formula	symmetry	case	theory	remark	result
HfTi2C3	I4/mmm	(100) surface, 9.4 Å film	DFT-PBEsol	-	surface energy per unit area 3.73 J/m2
K3YCl6	R-3, no. 148	-	PET-MAD-S 1.6+D3(BJ) (machine-learned potential)	-	enthalpy of formation -2.51 eV/atom
BaIr2Sn2 (010) surface	Fddd, no. 70	8.6 Å slab	DFT-r2SCAN	-	workfunction 3.66 eV
gamma-Ti3O5	C2/c	Cd substituting for Ti (site 1 of 2), 1 in 12	BEEF-vdW	doubtful: it includes the strain energy of another functional's geometry	energy of substitution 3.65 eV
Sc5Ru4Au	P4/mmm, no. 123	-	HSE12	-	calculated bandgap energy 0.00 eV
Mg4La4N4S3O	Cm, no. 8	-	DFT-PBEsol	-	enthalpy of formation -1.43 eV/atom
NbNiSi2	P4/nmm	(100) surface, 8.9 Å film	DFT-r2SCAN	doubtful	workfunction 4.64 eV
WAlO4	C2/m, no. 12	Hf(Al) center, on 1 of 6 sublattice sites	DFT-r2SCAN	doubtful: the cell's symmetry or starting geometry may have kept it from a lower structure	energy of substitution 0.36 eV